DFT results

Q: What does transition-state theory on HSE06-D3(BJ)//r²SCAN+rVV10 give for the etch step (*Si)(*SiH)2Si(OH) + H2O(g) + H2O(g) → (*Si)(*SiH)Si(OH)2 + *SiH2 + H2O(g) (H2O breaking the Si-Si chain bond, with a second H2O as the proton's relay) on Si(110) with a single hydrogen atom chemisorbed on each first-layer silicon atom (1.25 nm² surface cell) (remark: r2SCAN+rVV10 missed its lab check on barriers; a lower path may exist)?
A: The log10 of the rate constant in s⁻¹ for reaction from the adsorbed state at 25 °C is -28.2, the log10 of the rate constant in s⁻¹ for reaction from the adsorbed state at 250 °C is -11.5 and the log10 of the rate constant in s⁻¹ for reaction from the adsorbed state at 600 °C is -2.6.